{"compound": "orthorhombic Rb2Cu3S4", "space_group": "Fmmm", "method": "SevenNet-0 (machine-learned potential)", "volume [Å3/atom]": 24.0}
{"compound": "trigonal ordered CdS0.5Se0.5", "space_group": "P3m1", "method": "Stillinger-Weber (force field)", "volume [Å3/atom]": 26.2}